DFT results

We ran MACE-MPA-0+D3(BJ) (machine-learned potential) on scandium gallium nitride (ScGa2N3) in P3m1 and found that its energy of formation is -0.96 eV/atom.
When HfMoN2 in P-6m2 is calculated with optB88-vdW (remark: without LO-TO splitting), the top optical phonon is 511 cm-1.